Calculated properties

[r2SCAN+rVV10//rev-vdW-DF2] the reaction Si2H6* → SiH3SiH2* + H* on Si-terminated IrSi(011) (axes b < a < c) precovered with 2.5 CH2CHCH2 per nm², 1.57 nm² cell (remark: the same calculation in rev-vdW-DF2 missed its lab check on clean surfaces' barriers; the saddle has no imaginary mode on a rigid slab; the saddle is mainly another motion than the bond's breaking): reverse reaction barrier with respect to separately adsorbed products = 2.55 eV, transition-state energy relative to the gas-phase reactant = -0.14 eV
[ωB97M-V//ωB97X-D3(BJ)] reactant-side complex (gas-phase ligand exchange, InCl3 + BBr3 → InBrCl2 + BBr2Cl), singlet (remark: not checked against measurements): H(298 K) − ΣH(free reactants, 298 K) = -32.5 kJ mol⁻¹
[DFT (r2SCAN)] bulk SiGe (F-43m) in which 3.12% of the silicon sites are occupied by zinc (impurity density 7.3×10²⁰ cm⁻³), ordered alloy, periodic array of neutral dopants, at the undoped r2SCAN lattice, no spin-orbit coupling (remark: the same calculation in HSE06 missed its lab check): calculated carrier-induced bandgap shift at matched hole density (undoped host, uniform neutralising background) = 0.032 eV, optical effective mass m*_opt of the dopant-free host with as many holes and a uniform neutralizing background = 0.349 m_0, unscreened plasma frequency ħω_p (undoped host, same hole density, compensating jellium) = 2.41 eV
[ωB97M-V/SMD//B3LYP-D4] third transition state in the aqueous oxidation of the Si-H bond of SiH(SiH3)(OH)-H (a cluster model of silicon) by peracetic acid, 3 further explicit waters, etchant at 1 mol/L, multistep oxidation; at this point: H-O forms, Si-H breaks, O-O breaks and 3 H transfers: Wiberg bond order (WBO) of the silicon–hydrogen bond to the leaving group = 0.59, partial charge on the central Si from IAO population analysis = 0.95 e, IAO-derived partial atomic charge on the H being displaced = -0.17 e
[r2SCAN ΔSCF on r2SCAN+rVV10 geometries] OH/H-terminated Si(100)-(2×1) (one of each per dimer, all OH on the same side of the dimer row), C atom (in a molecule with no bond to the surface; bonded to 3 H and Si; one of 3 alike) of intact adsorbed SiMe3(OMe), coverage 0.85 per nm² (remark: not checked against measurements; the surface is metastable, as it has a lower form): shift of the C 1s binding energy relative to C bonded to 3 H and Si in gaseous SiMe3(OMe) = -0.33 eV, initial-state part of the C 1s shift (relative to C bonded to 3 H and Si in gaseous SiMe3(OMe)) = 0.63 eV, final-state (screening) part of the C 1s shift (relative to C bonded to 3 H and Si in gaseous SiMe3(OMe)) = -0.96 eV
[LAK on r2SCAN geometries] amorphous multicomponent oxide with In, Ga and Zn cations in a mole ratio of 3:1:2, In atom (bonded to 5 O; 3.27 Å from the defect) at an O vacancy (charge +2; the missing O was bonded to 1 In, 1 Ga and 1 Zn; nearest metals Zn at 1.8 Å, Ga at 2.0 Å, In at 2.6 Å, In at 3.3 Å and In at 3.4 Å) (remark: such values missed their lab check, which had only other elements; a learned potential made the glass; the structure isn't a minimum in HSE06): ¹¹⁵In NQCC (C_Q) = 104 MHz
[HSE06 on r2SCAN+rVV10 geometries] Mg/Ge co-doped zinc-blende AlN (8.33% Mg and 8.33% Ge, as fractions of cation sites), stress-free, one quasi-random Al40Mg4Ge4N48 cell (remark: not checked against measurements): energy difference from the wurtzite phase, E − E_wurtzite = 31.4 meV per formula unit
[DFT (r2SCAN)] wurtzite-type GaN containing 2.08 at.% substitutional phosphorus on an anion basis, stress-free, Ga48PN47 cell (remark: not checked against measurements): square of the thickness-mode electromechanical coupling factor k_t = 1.2 %
[binary-encounter-Bethe (BEB) theory on G0W0 levels//ωB97X-D3(BJ)] gaseous Sb(SH)2, name: bis(sulfanyl)antimony (remark: not checked against measurements): total electron ionization cross section at 50 eV = 14.0 Å², total electron ionization cross section at 70 eV = 13.7 Å², total electron ionization cross section at 100 eV = 12.6 Å², total electron ionization cross section at 200 eV = 9.09 Å², total electron ionization cross section at 500 eV = 4.97 Å², total electron ionization cross section at 1000 eV = 2.92 Å²
[RPBE] ruthenium [P63/mmc], ordered alloy with Te on 1 of 16 Ru sites, neutral Ru15Te cell of symmetry P-6m2, in tension along [0001], other stresses relaxed (remark: not checked against measurements; earlier instabilities weren't tested; the pure host has one before its peak): ideal strength in tension (first peak of the true stress vs. strain curve) = 29.6 GPa, engineering tensile strain at peak stress = 11.2 %, relative change in theoretical tensile strength σ_th vs. the pure host = -25.7 %
[ωB97M-V//ωB97X-D3(BJ)] gas-phase dissociation Mg(tBu)2⁺ → Mg(tBu)⁺ + tBu (remark: not checked against measurements): dissociation energy at 0 K = 1.31 eV
[hybrid DFT (HSE06)] α-quartz silica [P3221], Zr(Si)–V(Si), in its lowest form at each charge (remark: depends on the cell's size; energies and stresses disagree on it; not checked against measurements): relaxation volume in charge state -1 with the Fermi level at the valence band maximum = 4.0 Å3, Ω_rel for q = -1 with E_F at the conduction-band minimum = -12.8 Å3
[DFT (r2SCAN)] a-In-Zn-O (cation ratio In:Zn = 1:5), Zn atom (bonded to 4 O at 1.90 to 2.11 Å), defect-free, quenched sample 3 (remark: such values missed their lab check; a learned potential made the glass): ⁶⁷Zn NMR quadrupolar coupling parameter C_Q = -25.7 MHz, EFG asymmetry parameter η = 0.71
[r2SCAN with HSE06 band edges] ScAl7N8 [Cm], Nb on Al's site, an ordered alloy, on the 2a site with 4 N neighbours at a mean 1.91 Å (remark: a charge may not be stable): lowest charge state that is stable = -2 e
[DFT (r2SCAN)] a-In-Ga-O (cation ratio In:Ga = 1:2), O atom (bonded to 2 In and 1 Ga at 1.80 to 2.16 Å), defect-free, quenched sample 4 (remark: such values missed their lab check; a learned potential made the glass): ¹⁷O NMR quadrupolar coupling parameter C_Q = 4.30 MHz, EFG asymmetry parameter η = 0.36
[harmonic transition-state theory on RPBE//rev-vdW-DF2] Rh(cyclo[CCH2CH2CHCHCH2CH2CH])(a) → Rh(a) + cyclo[CCH2CH2CHCHCH2CH2CH](a) on the Rh(211) facet precovered by O at 15.0 per nm², 1.07 nm² cell (remark: the surface itself rearranges; the layer rearranges into a higher form than its reference, and a lower one may exist; the search may have missed a lower arrangement of the layer; a lower path may have been missed; only an estimate, as no saddle converged): lg(k_rev/s⁻¹) at 300 °C, site-normalised, unit coverages = 2.3
[DFT (r2SCAN)] tetragonal HfAl3 [I4/mmm], free-standing 1.28 nm diameter [110] nanowire, D022 structure, 42 atoms per repeat, as Al31Hf11, 300 K, current along the wire (remark: not checked against measurements): ballistic Landauer conductance = 6.13 G₀, conductance per unit cross-section in the ballistic limit = 0.369 ×10¹⁵ S/m², per-area ballistic conductance ratio (G/A)/(G/A)_bulk = 0.793, bulk-normalized conductivity (CRTA, same τ as bulk) = 0.323
[RPBE] diffusion of the pair of substitutional Pd and a vacancy on Ni sites along the Σ5 (310)[001] symmetric tilt grain boundary in CsCl-type NiAl (remark: not checked against measurements; a path might leave an antisite behind; a lower path may exist): migration barrier E_m, [1-30] direction = 2.97 eV, migration barrier along the easiest direction, referenced to bulk = -0.66 eV, migration barrier in the easiest direction minus the bulk's, plus the segregation energy = -1.35 eV
[ωB97M-V/C-PCM//B3LYP-D4 with no outer waters and a literature proton hydration energy] one-electron reductive loss of 2 H2O from aqueous [Cu(C10H8N2)(H2O)4]²⁺ giving [Cu(C10H8N2)(H2O)2]⁺, ligand, in any protonation state: 2,2′-bipyridine (remark: the same calculation in ωB97M-V/SMD missed its lab check): E°_red (vs. SHE) = 0.53 V
[DFT (r2SCAN)] amorphous multicomponent oxide with In, Ga and Zn cations in a mole ratio of 3:2:1, O atom (neighbours Ga at 1.93 Å (which has 4 O), In at 2.04 Å (4 O), In at 2.22 Å (5 O), Zn at 2.23 Å (5 O); 2.28 Å from the defect) at an O vacancy holding one H (charge -1; as H on metal; the missing O was bonded to 1 In, 2 Ga and 1 Zn; nearest metals Ga at 1.8 Å, Ga at 2.2 Å, In at 2.5 Å, Ga at 3.0 Å and Zn at 3.2 Å) (remark: not checked against measurements; a learned potential made the glass; it may ionize in a larger cell; metals trap two of the electrons, and in HSE06 such forms are almost never as stable as charge +1; includes a lasting rearrangement of the glass; without the cell's charged background, about 0.2 eV higher per unit of positive charge; with the core hole its sign may differ): O 1s BE shift (initial state only) vs. mean O BE of the defect-free film = -0.21 eV, O 1s binding energy shift in the initial-state approximation, relative to the same atom without the defect = -0.75 eV
[LAK ΔSCF on r2SCAN geometries] a-In-Ga-O (cation ratio In:Ga = 2:1), O atom (neighbours Ga at 1.82 Å (which has 5 O), In at 2.09 Å (5 O), In at 2.31 Å (6 O); 2.55 Å from the defect) at interstitial H (charge -1; as H on metal; nearest metals Ga at 1.7 Å, In at 1.9 Å, Ga at 3.0 Å, In at 3.2 Å and In at 3.4 Å) (remark: not checked against measurements; a learned potential made the glass; the structure isn't a minimum in HSE06; usually not the lowest form at this charge; without the cell's charged background, about 0.2 eV higher per unit of positive charge): O 1s core-level shift (CLS) from the mean O binding energy in the pristine film = -0.75 eV
[ωB97X-D3(BJ)] the gas-phase oxidative addition CuI + CH3OH → CuH(CH3O)I (remark: a species has a lower, rearranged form; a species is a high-lying triplet, not what would really form): ΔS_rxn at 298 K and 1 bar = -101.1 J/(mol K), reaction zero-point energy change ΔE_ZPE = -17.9 kJ mol⁻¹
[harmonic transition-state theory on r2SCAN+rVV10//rev-vdW-DF2] the reaction HCHO* → HCO* + H* on Al/Cu-terminated θ-CuAl2(101) (remark: the same calculation in rev-vdW-DF2 missed its lab check on barriers; the surface itself rearranges): lg(k_rev/s⁻¹) at 300 °C, site-normalised, unit coverages = 6.4
[RPBE ΔSCF on r2SCAN+rVV10 geometries] bare Al(111) slab, Co atom (in C5H5Co; bonded to 5 C, and to 4 Al of the surface) of the adsorbed product of the step Co(C5H5)(CO)* → Co(C5H5)* + CO* (earlier: CoCp(CO)2 dissociates at its bond to CO), coverage 0.91 per nm² (remark: not checked against measurements; the product may have lower forms; less sure for a transition metal in a compound): core-level Co 2p3/2 binding-energy shift (relative to Co bonded to 7 C in gaseous CoCp(CO)2, after adding the adsorbate-free surface's work function) = -3.82 eV
[r2SCAN+rVV10] isolated S adatom on Pd(100) (remark: this method missed its lab check on barriers; the slab's magnetism may be an artefact): lowest-barrier direction's hop activation energy = 1.267 eV
[r2SCAN ΔSCF on r2SCAN+rVV10 geometries] symmetrically dimerized bare diamond(100)(2×1) surface, surface C atom (bonded to H and 3 C; 0.1 Å above the adsorbate-free surface's top heavy atom) beside reacted EtOH (split into C2H5O (on C) and H (on C)), coverage 0.99 per nm² (remark: other products may be lower): C 1s binding energy (referenced to the vacuum level of the adsorbate-free surface, calibrated to one measured line) = 290.44 eV, C 1s relative binding energy (substrate line set to zero) = -0.52 eV, ΔBE_initial(C 1s) vs. substrate peak = -0.67 eV, final-state term of ΔE_B(C 1s) relative to the substrate peak = 0.15 eV
[PBEsol + non-self-consistent spin-orbit coupling on rescaled r2SCAN geometries] tetragonal diplatinum silicide [I4/mmm], free-standing 0.61 nm thick (112) film, 3 atomic layers, 300 K, current along [1-10] (remark: not checked against measurements): width-normalized ballistic conductance = 2.32 G₀/nm, conductance per unit cross-section in the ballistic limit = 0.295 ×10¹⁵ S/m², per-area ballistic conductance ratio (G/A)/(G/A)_bulk = 0.573, bulk-normalized conductivity (CRTA, same τ as bulk) = 0.301
[DFT (r2SCAN)] vacancy-compensated Ca-doped Pca2₁ Hf0.75Zr0.25O2, Ca on 3.12% of cation sites and vacancies on 1.56% of O sites, stress-free, one quasi-random Hf23Zr8CaO63 cell, uniform polarization reversal with the polar and spacer layers swapping roles (remark: not checked against measurements; another path to the same state is lower): ΔE_sw (switching barrier) = 74.3 meV per formula unit
[r2SCAN+rVV10] V_O–S complex near the a-SiO2/1L-MoS2 interface, 1.8 Å into the amorphous SiO2 from interface 1 (remark: one site in one model; shallow levels aren't counted): thermodynamically stable charge state over the entire 1L-MoS2 band gap = 0.00 e
[HSE06 on r2SCAN geometries] amorphous multicomponent oxide with In, Ga and Zn cations in a mole ratio of 2:3:1, Zn atom (bonded to 4 O; 2.82 Å from the defect) at an O vacancy holding two H (charge 0; as two H on metals; the missing O was bonded to 1 In, 2 Ga and 1 Zn; nearest metals Ga at 2.0 Å, Ga at 2.2 Å, In at 2.3 Å, Zn at 2.8 Å and Ga at 3.4 Å) (remark: such values missed their lab check; a learned potential made the glass): ⁶⁷Zn NMR quadrupolar coupling parameter C_Q = 46.7 MHz
[binary-encounter-Bethe (BEB) theory on G0W0 levels//ωB97X-D3(BJ)] gaseous BaI2, name: barium diiodide (remark: not checked against measurements; too low, as an outer core shell is left out): total electron ionization cross section at 70 eV = 16.6 Å², total electron ionization cross section at 100 eV = 14.6 Å², total electron ionization cross section at 200 eV = 10.1 Å², total electron ionization cross section at 500 eV = 5.38 Å², total electron ionization cross section at 1000 eV = 3.12 Å²
[HISS] ordered Hf0.5Zr0.5O2 [Pc], N(i) defect, net spin 0 μB at charge +5 and 1 μB at charge +4, in a metastable form at charge +5 (remark: a lower electronic state was found; one charge is never the lowest (negative U); an unsure charge correction; a lower structure may be missing; the host also self-traps holes; such barriers missed their lab check, and real ones can be far lower): classical hole capture barrier at charge +4 from the configuration coordinate diagram = 0.24 eV, Marcus barrier for hole capture in charge state +4 = 0.19 eV